tetragonal Pb<sub>2</sub>SSe (110) (space group P4/mmm, no. 123), t<sub>film</sub> = 9.0 Å
functional: DFT-PBE
E<sub>vac</sub> − E<sub>CBM</sub>: 3.6 eV